Computed values

1. NbSe<sub>2</sub> (P6<sub>3</sub>/mmc): SCAN+rVV10 DOS within ~0.4 eV of E<sub>F</sub> 0.599 states/eV per atom
2. AlI<sub>4</sub>Li (I-4): DFT (LDA) lowest optical phonon frequency at Γ (imaginary shown as negative) 37.92 1/cm
3. Ag<sub>3</sub>CuTi<sub>2</sub> (P-6m2), under biaxial strain of -0.75% in the (11-20) plane: DFT (r2SCAN) unit cell dimension a 4.539 Å, unit cell dimension c 5.286 Å, volumetric mass density 8.444 g/cc, average distance from each atom to its closest neighbor 2.591 Å, shortest Cu nearest-neighbour distance 2.620 Å, longest Cu bond length in the first coordination shell 2.933 Å
4. AuMg<sub>4</sub>Rh (P4/mmm): PET-OMAD-S (machine-learned potential) lowest optical phonon frequency at Γ (imaginary shown as negative) 50.74 1/cm
5. rhombohedral AlLaO<sub>3</sub> (R-3c), under biaxial strain of +0.8% in the (10-10) plane: DFT-PBEsol (remark: without LO-TO splitting) maximum zone-center phonon frequency (no LO-TO splitting) 744 1/cm
6. CsCl-type InPd: PET-OMAD-S (machine-learned potential) VRH shear modulus G 35.70 GPa, VRH Young's modulus 97.89 GPa, second-order elastic constant C<sub>11</sub> 149.7 GPa, second-order elastic constant C<sub>12</sub> 114.8 GPa, second-order elastic constant C<sub>44</sub> 57.46 GPa, highest zone-center phonon frequency of the computed cell 174.7 1/cm
7. LaTaN2O (Pmc21): HLE17 hole eff. mass (directional harmonic avg.) 2.322 m0
8. Cu2GeSe2Te (Imm2): GAM heat of formation -0.11 eV per atom
9. LaPdRhY (Amm2), at the lattice parameters of LaYRhNi: OFR2 DOS within ~0.2 eV of E<sub>F</sub> 0.576 states/eV per atom, mean magnitude of the group velocity on the Fermi surface 4.715 10⁵ m/s
10. IO<sub>6</sub>ScSn (P312), under biaxial strain of +1.2% in the (0001) plane: DFT (r2SCAN) (remark: without LO-TO splitting) maximum zone-center phonon frequency (no LO-TO splitting) 641 1/cm
11. Br<sub>3</sub>H<sub>2</sub>ISc<sub>2</sub> (P3m1): rVV10 hole eff. mass (directional harmonic avg.) 1.041 m0, VRH shear modulus G 17.61 GPa, VRH Young's modulus 45.04 GPa, second-order elastic constant C<sub>11</sub> 102.4 GPa, second-order elastic constant C<sub>12</sub> 32.10 GPa
12. CaIn<sub>2</sub>OS<sub>3</sub> (Cm): DFT (r2SCAN) (remark: doubtful) hole eff. mass (directional harmonic avg.) 0.691 m0
13. Au2SnGeBr6 (R-3): DFT (r2SCAN) lowest optical phonon frequency at Γ (imaginary shown as negative) -45.65 1/cm, directionally averaged long-wavelength refractive index 2.551
14. FeSi<sub>2</sub> (Fm-3m): WC lowest optical phonon frequency at Γ (imaginary shown as negative) 305.5 1/cm
15. BaMg<sub>2</sub>O<sub>8</sub>P<sub>2</sub> (R-3): B3LYP theoretical lowest direct band-gap energy E<sub>dir</sub> 7.847 eV
16. K2Li3I5 (C2/m), +5.4% shear strain between [001] and [010]: DFT-PBEsol lowest optical phonon frequency at Γ (imaginary shown as negative) 33.39 1/cm